First-principles data

With DFT-PBE, we obtain for monoclinic GeCO4 (#9) a density of 3.257 g/cm^3, a mean nearest-neighbour distance of 1.520 angstrom, a lattice parameter along the a axis of 10.22 angstrom, a cell length b of 7.658 angstrom and a conventional unit cell angle β of 112.5 deg. With DFT-PBEsol, we obtain for HfZrSiO6 (P1) a density of 3.586 g/cm^3, a mean nearest-neighbour distance of 1.767 angstrom, a lattice parameter along the a axis of 5.651 angstrom, a cell length b of 5.697 angstrom, a lattice parameter c of 6.323 angstrom and a mean Zr–neighbor distance (4 nearest neighbors) of 1.952 angstrom. Calculations on rhombohedral Fe8SnGeSi6 (#146) with DFT-PBE yield a density of 6.906 g/cm^3, a mean nearest-neighbour distance of 2.337 angstrom, a lattice parameter along the a axis of 6.442 angstrom, a lattice parameter c of 16.19 angstrom, a mean Ge–neighbor distance (13 nearest neighbors) of 2.627 angstrom and a mean Sn–neighbor distance (13 nearest neighbors) of 2.707 angstrom. Calculations on orthorhombic AlGaB2N4 (#38) with DFT-PBEsol yield a density of 4.409 g/cm^3, a mean nearest-neighbour distance of 1.692 angstrom, a lattice parameter along the a axis of 2.805 angstrom, a cell length b of 5.604 angstrom, a lattice parameter c of 8.353 angstrom and a mean B–neighbor distance (4 nearest neighbors) of 1.640 angstrom. With DFT-PBE, we obtain for SnSeS (Imma) a density of 4.839 g/cm^3, a mean nearest-neighbour distance of 2.656 angstrom, a lattice parameter along the a axis of 7.535 angstrom, a cell length b of 7.788 angstrom, a lattice parameter c of 10.75 angstrom and a mean S–neighbor distance (3 nearest neighbors) of 2.618 angstrom. With DFT-PBEsol, we obtain for HfZr3Ge4Si4 (C222) a density of 7.045 g/cm^3, a mean nearest-neighbour distance of 2.675 angstrom, a lattice parameter along the a axis of 8.727 angstrom, a cell length b of 9.023 angstrom, a lattice parameter c of 5.118 angstrom and a mean Zr–neighbor distance (10 nearest neighbors) of 2.847 angstrom. Calculations on triclinic PdPt3Al3Ge (#1) with DFT-PBEsol yield a density of 12.03 g/cm^3, a mean nearest-neighbour distance of 2.588 angstrom, a lattice parameter along the a axis of 4.874 angstrom, a cell length b of 4.888 angstrom, a lattice parameter c of 4.896 angstrom and a mean Pd–neighbor distance (7 nearest neighbors) of 2.615 angstrom. With DFT-PBEsol, we obtain for monoclinic Al2B3As5 (#8) a density of 4.507 g/cm^3, a mean nearest-neighbour distance of 2.152 angstrom, a lattice parameter along the a axis of 12.16 angstrom, a cell length b of 3.590 angstrom, a lattice parameter c of 8.903 angstrom and a conventional unit cell angle β of 119.1 deg. With DFT-PBE, we obtain for triclinic Te2Se (#1) a density of 5.850 g/cm^3, a mean nearest-neighbour distance of 2.679 angstrom, a mean Te–neighbor distance (2 nearest neighbors) of 2.771 angstrom and a mean Se–neighbor distance (2 nearest neighbors) of 2.679 angstrom. With DFT-PBEsol, we obtain for Fe3W (Fm-3m) a density of 12.20 g/cm^3, a mean nearest-neighbour distance of 2.495 angstrom, a lattice parameter along the a axis of 5.762 angstrom, a mean W–neighbor distance (8 nearest neighbors) of 2.495 angstrom and a mean Fe–neighbor distance (8 nearest neighbors) of 2.495 angstrom. With DFT (LDA), we obtain for triclinic ordered Si2.25Ge0.75N4 (#1) a density of 3.832 g/cm^3, a mean nearest-neighbour distance of 1.731 angstrom, a lattice parameter along the a axis of 5.664 angstrom, a cell length b of 7.824 angstrom, a lattice parameter c of 7.837 angstrom and a mean Ge–neighbor distance (4 nearest neighbors) of 1.822 angstrom. Calculations on vacancy-ordered double perovskite Cs2SnCl6 with DFT-PBE yield a density of 3.206 g/cm^3, a mean nearest-neighbour distance of 2.772 angstrom, a lattice parameter along the a axis of 10.73 angstrom and a mean nearest-neighbour distance of Cl of 2.478 angstrom. As measured, it has a = 10.37 Å (K2PtCl6 type (J1_1)). With DFT-PBE, we obtain for monoclinic In2GaAl3P3N3 (#8) a density of 4.234 g/cm^3, a mean nearest-neighbour distance of 2.086 angstrom, a lattice parameter along the a axis of 6.407 angstrom, a cell length b of 10.86 angstrom, a lattice parameter c of 5.810 angstrom and a conventional unit cell angle β of 90.42 deg. With DFT-PBEsol, we obtain for cubic Cd4S3O (#221) a density of 6.447 g/cm^3, a mean nearest-neighbour distance of 2.625 angstrom, a lattice parameter along the a axis of 5.250 angstrom, a mean O–neighbor distance (6 nearest neighbors) of 2.625 angstrom and a mean S–neighbor distance (6 nearest neighbors) of 2.625 angstrom. With rVV10, we obtain for monoclinic Ge4STeSe2 (#6) a density of 4.896 g/cm^3, a mean nearest-neighbour distance of 2.584 angstrom, a lattice parameter along the a axis of 4.581 angstrom, a cell length b of 3.974 angstrom, a lattice parameter c of 11.33 angstrom and a conventional unit cell angle β of 90.59 deg. With DFT-PBEsol, we obtain for monoclinic Ga2AlSb2As (#8) a density of 5.029 g/cm^3, a mean nearest-neighbour distance of 2.538 angstrom, a lattice parameter along the a axis of 18.35 angstrom, a cell length b of 4.234 angstrom, a lattice parameter c of 8.473 angstrom and a conventional unit cell angle β of 103.4 deg.